Calculated properties

Compound & System & Functional & Remark & Result \\
\hline
gas-phase reaction Se(NEtMe)2 → Se(NHMe)(NEtMe) + C2H4 & - & r2SCAN-D4//PBE0-D3(BJ) & not checked against measurements & reaction enthalpy at 298 K 85.6 kJ mol⁻¹ \\
gas-phase reaction Mg(OEt)2 → MgH(OEt) + MeCHO & - & ωB97M-V//PBE0-D3(BJ) & not checked against measurements & reaction enthalpy at 298 K 162.5 kJ mol⁻¹; Gibbs energy change on reaction at 298 K and 1 bar 116 kJ mol⁻¹; Gibbs energy change on reaction at 500 K and 1 bar 81 kJ mol⁻¹; Gibbs energy change on reaction at 700 K and 1 bar 45 kJ mol⁻¹ \\
gas-phase formation of BHBr2 and AlH2Br from BBr3 and AlH3 via ligand exchange & - & ωB97M-V//ωB97X-D3(BJ) & not checked against measurements & enthalpy of reaction at 298 K -99.7 kJ mol⁻¹; free enthalpy of reaction Δ_rG at 100 °C and 1 bar -108.8 kJ mol⁻¹; free enthalpy of reaction Δ_rG at 200 °C and 1 bar -111.2 kJ mol⁻¹; free enthalpy of reaction Δ_rG at 300 °C and 1 bar -113.6 kJ mol⁻¹; free enthalpy of reaction Δ_rG at 400 °C and 1 bar -115.9 kJ mol⁻¹ \\
the gas-phase reaction Si(CH3)3(NHSi(CH3)3) + Si(CH3)(OSiH3)3 → Si(CH3)4 + Si(CH3)3(NHSi(OSiH3)3) & second reactant: a molecular model of a methyl; surface modeled: a low-k organosilicate & r2SCAN-D4//ωB97X-D3(BJ) & not checked against measurements & enthalpy of reaction at 298 K -11.7 kJ mol⁻¹ \\